DFT results

| crystal | space group | system | theory | net magnetization [μB per atom] | expt. |
|---|---|---|---|---|---|
| rhombohedral Ag2Ni3O8Sb | R-3m, No. 166 | at 12 GPa | PBEsol | 0.21 | - |
| orthorhombic O4VW | Cmmm, No. 65 | - | PBEsol | 0.00 | - |
| InFeO3 | P63/mmc | +1.8% shear strain between [0001] and [11-20] | SCAN | 0.96 | - |
| rhombohedral FeNi3 | R-3m, No. 166 | - | PBEsol | 1.09 | FeNi3 (Cu3Au type, Pm-3m): saturation moment per atom 1.2 μB (0 K, ordered state) |
| tetragonal O6SrTi3 | P4/mmm, No. 123 | - | vdW-DF-cx | 0.19 | - |
| orthorhombic B2Mg3MnO8 | Pmc2_1, No. 26 | - | r2SCAN | 0.21 | - |
| monoclinic IrLi2O3 | C2/m, No. 12 | +3% uniaxial strain along [001] | PBEsol | 0.17 | - |
| tetragonal FeMnPt6 | P4/mmm, No. 123 | - | PBEsol | 1.10 | - |
| hexagonal MoS8VW2 | P-6m2, No. 187 | - | PBE+D3(BJ) | 0.07 | - |
| tetragonal CaCoO2 | P4/mmm, No. 123 | +2% uniaxial strain along [100], other dimensions held | PBE | 0.51 | - |
| cubic AgF6K2Mn | Fm-3m, No. 225 | - | PBEsol | 0.40 | - |
| monoclinic Co2IrPt | C2/m, No. 12 | +1% biaxial strain in the (001) plane | PBE | 1.10 | - |